Simulation summary

Calculations on In2Al2AsSb3 (space group Pmm2) (on the lattice of In2Ga2AsSb3) with r2SCAN yield a mean distance to the nearest neighbour of 2.655 Å and a mean distance from the Al site to its 4 nearest neighbours of 2.638 Å. Calculations on GaAl$_3$N$_4$ (space group R3m) (at the lattice parameters of InAl$_3$N$_4$) with r2SCAN yield a mean distance to the nearest neighbour of 1.954 Å and a mean distance from the Ga site to its 4 nearest neighbours of 1.991 Å. Calculations on Pb$_3$Se$_4$ (space group C2/m) (at the lattice parameters of Sn$_3$Se$_4$) with r2SCAN yield a mean distance to the nearest neighbour of 2.854 Å and a mean distance from the Pb site to its 6 nearest neighbours of 2.927 Å. With r2SCAN, we obtain for Ba$_2$CaO$_3$ (space group C2/c) (+1.2% shear deformation between [001] and [010]) a mean distance to the nearest neighbour of 2.321 Å, a shortest distance from O to its first shell of neighbours of 2.183 Å and a longest distance from O to its first shell of neighbours of 2.252 Å. With r2SCAN, we obtain for HfMnAu$_4$ (space group C2/m) (+1.5% shear deformation between [010] and [100]) a mean distance to the nearest neighbour of 2.822 Å, a shortest distance from Mn to its first shell of neighbours of 2.802 Å and a longest distance from Mn to its first shell of neighbours of 2.943 Å. With r2SCAN, we obtain for AgTlGeF6 (space group P312) (-4.5% biaxial strain in the (0001) plane, other dimensions held) a mean distance to the nearest neighbour of 1.956 Å, a shortest distance from Ge to its first shell of neighbours of 1.797 Å and a longest distance from Ge to its first shell of neighbours of 1.797 Å. With r2SCAN, we obtain for BaRh$_2$As (space group R$\bar{3}$m) (at the lattice parameters of BaRh$_2$Sb) a mean distance to the nearest neighbour of 2.771 Å and a mean distance from the As site to its 6 nearest neighbours of 2.637 Å. With r²SCAN+rVV10, we obtain for Sn$_3$S$_5$Te (space group P3m1) (at the lattice parameters of Zr$_3$S$_5$Te) a mean distance to the nearest neighbour of 2.621 Å and a mean distance from the Sn site to its first shell of neighbours of 2.588 Å.